DFT results

| formula | symmetry | theory | DOS near EF (about ±0.2 eV) [states/eV per atom] |
|---|---|---|---|
| Hf₂NiSi₂ | C2/m | r2SCAN | 0.512 |